Q: What does HSE06 on r2SCAN geometries give for an O atom (bonded to 2 Ga and 1 Zn at 1.83 to 1.93 Å) in a-InGaZnO4 at a low density of 5.53 g/cm³ (defect-free, melt-quenched sample 1) (remark: such values missed their lab check; a learned potential made the glass)?
A: The C_Q(¹⁷O) is 5.73 MHz.